Computed values

compound & space group & method & result & experimental value \\
\hline
hexagonal IrLi$_2$ & P6/mmm & PBEsol & density 8.78 g/cm³; energy above competing phases 50 meV/atom; states at Fermi level 0.21 per eV per atom & - \\
Hf2ZrO3N2 & Cmcm & r²SCAN & density 7.73 g/cm³; energy above competing phases 21 meV/atom; cohesive energy 7.50 eV/atom & - \\
hexagonal InRe$_5$Y$_3$ & P6$_3$/mmc & r²SCAN & density 12.58 g/cm³; energy above competing phases 96 meV/atom; cohesive energy 6.03 eV/atom; states at Fermi level 0.60 per eV per atom & - \\
hexagonal Tc$_3$BaN$_6$ & P-62m & r²SCAN & density 6.15 g/cm³; cohesive energy 5.29 eV/atom; states at Fermi level 0.245 per eV per atom & - \\
LaSn3NbW3O16 & P1 & r²SCAN & density 6.37 g/cm³; energy above competing phases 51 meV/atom; cohesive energy 6.06 eV/atom & - \\
rock-salt chromium nitride & Fm-3m & r²SCAN & density 6.17 g/cm³; energy above competing phases -315 meV/atom; cohesive energy 5.00 eV/atom & density 6.14 g/cm³ (cubic, theoretical density), cohesive energy 5.14 eV per atom (NaCl type) \\
trigonal SnAl$_2$MgS$_5$ & P-3m1 & r2SCAN+rVV10 & density 3.01 g/cm³; energy above competing phases 63 meV/atom; cohesive energy 4.28 eV/atom & - \\
monoclinic Cu$_2$Ge$_3$O$_8$ & C2/m & r2SCAN+U & density 5.87 g/cm³; energy above competing phases 61 meV/atom & - \\
RhVO4 & I41md & r²SCAN & density 5.96 g/cm³; energy above competing phases 24 meV/atom; cohesive energy 5.41 eV/atom & - \\
orthorhombic Sn$_2$In$_5$ZnO$_{12}$ & I2$_1$2$_1$2$_1$ & r²SCAN & density 6.88 g/cm³; energy above competing phases 45 meV/atom; cohesive energy 4.47 eV/atom; states at Fermi level 0.05 per eV per atom & - \\
Sr3Co(CN)3 & P63/m & r²SCAN & density 3.78 g/cm³; energy above competing phases -92 meV/atom; cohesive energy 5.46 eV/atom & - \\
ScTi3C4 & Pm-3m & r²SCAN & density 4.60 g/cm³; energy above competing phases 116 meV/atom; cohesive energy 6.83 eV/atom; states at Fermi level 0.26 per eV per atom & - \\